{"compound": "rhombohedral Cd₂Zn₃Ga₃", "space_group": "R32, #155", "system": "+1% (0001) biaxial strain", "method": "r2SCAN meta-GGA", "volume per atom [Å³/atom]": 17.9}
{"compound": "triclinic C₃₀H₁₅IN₉", "space_group": "P1, #1", "system": "P = 3 GPa", "method": "DFT-LDA", "largest on-site spin moment [Bohr magnetons]": 0.000}
{"compound": "monoclinic CdSnSTe", "space_group": "Pm, #6", "method": "DFT (PBEsol)", "E − E(P21/m ordering) [meV per atom]": 9.752}
{"compound": "monoclinic Sc₆Zn₆In₂Sn", "space_group": "C2/m, #12", "method": "SevenNet-l3i5 (machine-learned potential)", "enthalpy of formation [eV per atom]": -0.45}
{"compound": "rhombohedral Si₂Ge₃", "space_group": "R3m, #160", "system": "P = 1.5 GPa", "method": "HSE06 hybrid DFT", "volume per atom [Å³/atom]": 21.2}
{"compound": "TiPd2O6", "space_group": "P-31m", "method": "MACE-MPA-0+D3(BJ) (machine-learned potential)", "enthalpy of formation [eV per atom]": -1.32}
{"compound": "hexagonal CsAcS₂", "space_group": "P6₃/mmc, #194", "method": "DFT (PBEsol)", "enthalpy of formation [eV per atom]": -1.90}
{"compound": "BaOsN3", "space_group": "Pmc21", "method": "DFT (PBEsol)", "enthalpy of formation [eV per atom]": -0.25}
{"compound": "tetragonal Zr₂WSi₂", "space_group": "P4/mbm, #127", "method": "DFT-LDA", "reflectance (589 nm) [%]": 52.82, "real refractive index (589 nm)": 3.655, "Im(ñ) at 589 nm": 3.053, "real refractive index (193 nm)": 2.368, "Im(ñ) at 193 nm": 2.694}
{"compound": "rhombohedral potassium lanthanum sulfide", "space_group": "R3̄m, #166", "method": "CHGNet 0.3.0 (machine-learned potential)", "B0 [GPa]": 35}
{"compound": "orthorhombic Ta₂Ir₅Co", "space_group": "Amm2, #38", "system": "-0.5% (001) biaxial strain", "method": "DFT-LDA", "near-Fermi-level density of states (DOS, window half-width ≈ 0.2 eV) [states/eV per atom]": 0.488}
{"compound": "Cs4IrS4", "space_group": "C2/m", "method": "DFT (PBEsol)", "remark": "not the ground state", "largest on-site spin moment [Bohr magnetons]": 1.233}